Computed values

Compound  Theory  Remark  Energy barrier for passing through the monolayer from its lowest-energy site [eV]
one rhenium atom on an unsupported InSe monolayer with one selenium vacancy on the upper side  rev-vdW-DF2 on r²SCAN+rVV10 geometries  not checked against measurements; assumes that the spin changes freely; leaving the opening costs more  2.65
one Pd atom on free-standing monolayer 1T-ZrS2 with two S vacancies, one in each face and as close as they can be  RPBE on r²SCAN+rVV10 geometries  not checked against measurements; the empty opening is metastable  1.11